First-principles data

compound & case & functional & average Cr–Cl bond length [Å] & average Cr–OH bond length [Å] & mean Cr–O(water) bond distance [Å] & number of solute–outer water hydrogen bonds with the solute as donor & number of H-bonds accepted from outer-shell waters \\
\hline
aqueous [CrCl(OH)(H$_{2}$O)$_{4}$]⁺ ion & octahedral quartet, three unpaired electrons & B3LYP-D4/C-PCM with 12 explicit outer waters & 2.348 & 1.919 & 2.040 & 9 & 5 \\